| Crystal | Symmetry | Functional | Result |
|---|---|---|---|
| La4PtO7 | C2/m | r2SCAN shifted to the HSE06 gap | refractive index n for 589 nm light polarised at 60° to the c axis 2.12; refractive index for 589 nm light polarised parallel to the b-axis 2.24; refractive index at 589 nm for light polarized at 17° to a 2.26 |
| LaAcS4 | Cm | r2SCAN+rVV10 shifted to the HSE06 gap | refractive index for 589 nm light polarised parallel to the b-axis 2.42; refractive index n for 589 nm light polarised at 48° to the c axis 2.43; refractive index at 589 nm for light polarized at 39° to a 2.84 |
| Ba3Ga2TiO8 | P-3m1 | r2SCAN shifted to the HSE06 gap | ordinary refractive index at 589 nm 2.00; n_c(589 nm) 2.06 |
| ε-InSe | - | r2SCAN+rVV10 shifted to the HSE06 gap | ordinary refractive index at 589 nm 2.97; n_c(589 nm) 3.07 |